tetragonal Ga₂Se₅ (space group I4/m)
functional: HSE06
electronic dielectric constant: 9.40
refractive index (RI): 3.07
n_max − n_min: 0.608
reflectance in the transparent region below the gap: 0.258
electronic part of the polarisability (αel): 30.0 Å³ per formula unit

CoSbP (space group P21/c), holes
functional: r2SCAN + spin-orbit coupling
remark: The undoped crystal's own electrons and holes change the coefficient by 10 μV/K or more up to 10¹⁸ per cm³ at 300 K, up to 10¹⁹ at 600 K and up to 10²⁰ at 900 K, and the second set's often at heavier doping and lower temperature too. Those values hang on the gap, and on giving electrons and holes the same relaxation time. r2SCAN usually makes a gap too narrow. HSE06 gives these bands a gap of 0.28 eV
absolute Seebeck coefficient S(T = 600 K) at doping level N = 1e+18 cm⁻³: 108 μV K⁻¹
absolute Seebeck coefficient S(T = 600 K) at doping level N = 1e+19 cm⁻³: 177 μV K⁻¹
absolute Seebeck coefficient S(T = 600 K) at doping level N = 1e+20 cm⁻³: 182 μV K⁻¹
absolute Seebeck coefficient S(T = 600 K) at doping level N = 1e+21 cm⁻³: 78 μV K⁻¹